* baddeleyite-type HfO2, Ir on the Hf site (Ir_Hf), total magnetic moment 0 μB for q = +1 and 1 μB for q = 0: r2SCAN (remark: the spin is unsure; a lower electronic state was found; such values missed their lab check) 0 K emission peak width (FWHM) for capture of a CBM electron by the +1 charge state 0.53 eV
* diamond cubic Si (space group Fd-3m), interstitial Hf, net spin 2 μB at charge +2 and 3 μB at charge +1: HSE06 (remark: the spin is unsure; such values missed their lab check) 0 K emission peak width (FWHM) for capture of a CBM electron by the +2 charge state 0.10 eV, emission linewidth at 0 K for hole capture by the +1 charge state 0.11 eV
* 4H-SiC (space group P6_3mc, No. 186), silicon divacancy (V_Si–V_Si), both defects at cubic (k) sites of the Si sublattice, net magnetic moment 2 μB when the charge is 0 and 3 μB when it is -1: HISS (remark: the same atoms are lower as another defect; the spin is unsure; may be a broken-symmetry spin state; such values missed their lab check) 0 K emission peak width (FWHM) for capture of a CBM electron by the 0 charge state 0.38 eV, emission linewidth at 0 K for hole capture by the -1 charge state 0.41 eV
* β-Si3N4 (space group P6_3/m, No. 176), Pd on the Si site (Pd_Si), total magnetic moment 1 μB for q = -3 and 0 μB for q = -4: r2SCAN (remark: an unsure charge correction; such values missed their lab check) emission linewidth at 0 K for hole capture by the -4 charge state 0.49 eV
* wurtzite GaN (space group P6_3mc, No. 186), Hg on the Ga site (Hg_Ga), total magnetic moment 1 μB for q = 0 and 0 μB for q = -1: HISS (remark: such values missed their lab check) 0 K emission peak width (FWHM) for capture of a CBM electron by the 0 charge state 0.38 eV, emission linewidth at 0 K for hole capture by the -1 charge state 0.33 eV
* β-Ga2O3 (space group C2/m, No. 12), Li on the Ga site (Li_Ga), Ga site in a shell of 6 O, mean radius 2.00 Å, charge states -1 and -2 with net moments of 1 μB and 0 μB respectively, the -1 state being metastable: HISS (remark: such values missed their lab check) 0 K emission peak width (FWHM) for capture of a CBM electron by the -1 charge state 0.62 eV
* diamond-cubic Ge (space group Fd-3m), C on Ge's site next to a vacancy of Ge, net spin 1 μB at charge -1 and 2 μB at charge -2: HSE06 (remark: the spin is unsure; depends on the cell's size; such values missed their lab check) 0 K emission peak width (FWHM) for capture of a CBM electron by the -1 charge state 0.08 eV, emission linewidth at 0 K for hole capture by the -2 charge state 0.05 eV
* alpha-Al2O3 (space group R-3c), interstitial O, net spin 1 μB at charge +1 and 0 μB at charge 0: DD-r2SCAN (remark: such values missed their lab check) 0 K emission peak width (FWHM) for capture of a CBM electron by the +1 charge state 0.51 eV
* α-quartz SiO2 (space group P3_221, No. 154), Sc on the Si site (Sc_Si), total magnetic moment 1 μB for q = 0 and 0 μB for q = -1: DD-r2SCAN (remark: such values missed their lab check) 0 K emission peak width (FWHM) for capture of a CBM electron by the 0 charge state 0.73 eV, emission linewidth at 0 K for hole capture by the -1 charge state 0.66 eV
* ZrHfO4 (space group Pc, No. 7), Pt on the Hf site (Pt_Hf), total magnetic moment 0 μB for q = 0 and 1 μB for q = -1: DD-r2SCAN (remark: the host also self-traps holes; such values missed their lab check) emission linewidth at 0 K for hole capture by the -1 charge state 0.48 eV
* monoclinic ZrO2 (space group P2_1/c, No. 14), Cr on the Zr site (Cr_Zr), total magnetic moment 1 μB for q = +1 and 2 μB for q = 0: HISS (remark: such values missed their lab check) 0 K emission peak width (FWHM) for capture of a CBM electron by the +1 charge state 0.60 eV
* zinc-blende SiGe (space group F-43m), W on Si's site, an ordered alloy, net spin 2 μB at charge 0 and 1 μB at charge -1: DD-r2SCAN (remark: the same atoms are lower as another defect; the spin is unsure; such values missed their lab check) emission linewidth at 0 K for hole capture by the -1 charge state 0.08 eV